Q: What does r²SCAN give for Sr41Zn19 [P2/m, no. 10]?
A: The mean atomic volume is 40.3 A^3/atom.

Task: estimate the r²SCAN+U result for K2MnO3 [C2/c, no. 15].
Answer: mean atomic volume 14.7 A^3/atom

Q: What does PBE give for ZrTe5 [Cmcm, no. 63]?
A: The mean atomic volume is 37.3 A^3/atom.

Task: estimate the r²SCAN+D4 result for N3S4Cl [Cmcm].
Answer: mean atomic volume 19.8 A^3/atom

Task: estimate the r²SCAN+U result for FeMoO4 [Cmcm, no. 63].
Answer: mean atomic volume 13.7 A^3/atom

Task: estimate the r²SCAN result for Mg2MnCu3 [R3m, no. 160].
Answer: mean atomic volume 14.9 A^3/atom

Q: What does r²SCAN give for GeTa2O6 [Pmn21, no. 31]?
A: The mean atomic volume is 12.6 A^3/atom.

Q: What does r²SCAN+rVV10 give for MnZrN [P4/nmm, no. 129]?
A: The mean atomic volume is 12.8 A^3/atom.